formula & case & functional & remark & C_Q (e²qQ/h) of ¹¹⁵In [MHz] \\
\hline
amorphous InGaZnO4 & In atom (bonded to 6 O at 2.07 to 2.41 Å), defect-free, quenched sample 1 & LAK on r²SCAN geometries & such values missed their lab check, which had only other elements; a learned potential made the glass & 264 \\